At the PET-OMAD-S (machine-learned potential) level, the (11-20) surface of CuSiAsS (R3m) (3.8 Å film) shows a surface energy σ of 0.53 J/m^2.